Computed values

Calculations on a neutral S vacancy (site 1 of 3) in Cu2SSe (space group P3m1) (36-atom cell) with DFT (PBE) yield an electronic DOS in a window of about ±0.4 eV centered on the Fermi energy of 0.414 states/eV per atom.

With DFT (PBEsol), we obtain for a neutral magnesium vacancy defect (site 4 of 7) in Mg14MoGa (space group Amm2) (32-atom host supercell) an electronic DOS in a window of about ±0.4 eV centered on the Fermi energy of 0.550 states/eV per atom.

With DFT (PBEsol), we obtain for RuNiAl2 (space group P4/mmm) an electronic DOS in a window of about ±0.4 eV centered on the Fermi energy of 0.379 states/eV per atom.

Calculations on As substituting for Sn in Si2GeSn (space group Pmma) (12.5% As) with DFT (PBE) (remark: doubtful) yield an electronic DOS in a window of about ±0.4 eV centered on the Fermi energy of 0.140 states/eV per atom.

With DFT (r2SCAN), we obtain for a neutral Si vacancy (site 6 of 8) in Hf4Ti3IrSi8 (space group Pm) (32-atom cell) an electronic DOS in a window of about ±0.4 eV centered on the Fermi energy of 0.413 states/eV per atom.

Calculations on a neutral lead vacancy defect (next to 4 C) in Pb4C3Ge (space group P-4m2) (32-atom host supercell) with rev-vdW-DF2 (remark: doubtful) yield an electronic DOS in a window of about ±0.4 eV centered on the Fermi energy of 0.268 states/eV per atom.

With PW91, we obtain for Ge substituting for Si (next to 2 Co and 2 Ni) in CoNi2Si6 (space group Immm) (16.7% Ge) an electronic DOS in a window of about ±0.4 eV centered on the Fermi energy of 0.224 states/eV per atom.

Calculations on magnesium substituting for titanium (site 2 of 2) in Ti3MoSi8 (space group C2) (1-in-15 replacement) with DFT (r2SCAN) yield an electronic DOS in a window of about ±0.4 eV centered on the Fermi energy of 0.356 states/eV per atom.

Calculations on copper substituting for magnesium in MgSnSb2 (space group R3m) (x_Cu = 25%) with DFT (PBE) yield an electronic DOS in a window of about ±0.4 eV centered on the Fermi energy of 0.281 states/eV per atom.

With GFN1-xTB (tight binding), we obtain for Sb substituting for Ge (site 2 of 4) in Ge4Si3C (space group Pm) (6.25% Sb) (remark: doubtful: it relaxed to a cell whose proportions differ from the given one's by over 8%) an electronic DOS in a window of about ±0.4 eV centered on the Fermi energy of 0.479 states/eV per atom.

Calculations on indium substituting for germanium in ordered PtGe0.5Si0.5 (space group Pmc21) (1-in-8 replacement) with r2SCAN+SOC yield an electronic DOS in a window of about ±0.4 eV centered on the Fermi energy of 0.231 states/eV per atom.

Calculations on PtNiSi2 (space group Pm) with r2SCAN+SOC yield an electronic DOS in a window of about ±0.4 eV centered on the Fermi energy of 0.259 states/eV per atom.